DFT results

| Crystal | System | Theory | Remark | Eb (>0 bound) vs. interstitial H at 5.1 Å in GaN, EF = E_VBM(GaN) [eV] | Binding energy (positive if bound) relative to interstitial H 5.1 Å into the GaN, Fermi level at mid-gap of GaN [eV] |
|---|---|---|---|---|---|
| Si on Ga's site with added H near the interface of Al2O3 on GaN(0001) | d = 6.1 Å into GaN, interface 1: Ga-polar GaN(0001)/Al2O3 | HSE06 | one site in one model; the passivant doesn't stay bonded at the defect; not checked against measurements | -0.32 | -0.32 |